First-principles data

rhombohedral Al3O3(PO4) (#160), T = 600 K | r2SCAN meta-GGA | median phonon mean free path for heat conduction: 17 nm | median group velocity v_g of the heat carriers: 4.6 km/s | median τ of heat-carrying phonons: 3.1 ps
lepidocrocite (iron(III) oxide-hydroxide) (#36), T = 300 K | r2SCAN+U+rVV10 | median phonon mean free path for heat conduction: 71 nm | median group velocity v_g of the heat carriers: 3.7 km/s | median τ of heat-carrying phonons: 14 ps
MnScInS4 (Imma), at 300 K | r2SCAN meta-GGA | median phonon mean free path for heat conduction: 120 nm | median group velocity v_g of the heat carriers: 2.8 km/s | median τ of heat-carrying phonons: 33 ps
orthorhombic Hf2ZrN4 (#63), T = 300 K | r2SCAN meta-GGA | median phonon mean free path for heat conduction: 19 nm | median group velocity v_g of the heat carriers: 2.9 km/s | median τ of heat-carrying phonons: 7.0 ps
monoclinic Al3AsTe3 (#8), T = 600 K | r2SCAN+rVV10 | median phonon mean free path for heat conduction: 20 nm | median group velocity v_g of the heat carriers: 1.7 km/s | median τ of heat-carrying phonons: 12 ps
orthorhombic ordered LaTe2Se0.5S0.5 (#38), T = 600 K | r2SCAN+rVV10 | median phonon mean free path for heat conduction: 5.5 nm | median group velocity v_g of the heat carriers: 1.9 km/s | median τ of heat-carrying phonons: 2.6 ps
MnZrO3 (R3c), at 600 K | r2SCAN+U | median phonon mean free path for heat conduction: 18 nm | median group velocity v_g of the heat carriers: 3.4 km/s | median τ of heat-carrying phonons: 4.6 ps
trigonal Sr5Ta4O15 (#165), T = 600 K | r2SCAN meta-GGA | median phonon mean free path for heat conduction: 7.0 nm | median group velocity v_g of the heat carriers: 2.4 km/s | median τ of heat-carrying phonons: 2.4 ps
orthorhombic CsEr2Ag3Te5 (#63), T = 300 K | r2SCAN+rVV10 | median phonon mean free path for heat conduction: 29 nm | median group velocity v_g of the heat carriers: 1.4 km/s | median τ of heat-carrying phonons: 15 ps
cubic MnRh2S4 (#227), T = 600 K | r2SCAN meta-GGA | median phonon mean free path for heat conduction: 85 nm | median group velocity v_g of the heat carriers: 2.9 km/s | median τ of heat-carrying phonons: 27 ps
triclinic BaSr2Si3O9 (#2), T = 600 K | r2SCAN meta-GGA | median phonon mean free path for heat conduction: 4.3 nm | median group velocity v_g of the heat carriers: 2.4 km/s | median τ of heat-carrying phonons: 1.8 ps
BaMgB2O5 (P21/c), at 600 K | r2SCAN meta-GGA | median phonon mean free path for heat conduction: 7.4 nm | median group velocity v_g of the heat carriers: 2.3 km/s | median τ of heat-carrying phonons: 2.4 ps